Calculated properties

r²SCAN predicts that PaNi₂Na₂S₄ (C2/m) has a hole mass (at 6° from a) of 2.0 m_e, a hole mass (along b) of 2.1 m_e and a hole mass (at 6° from the normal to the ab plane) of 12 m_e.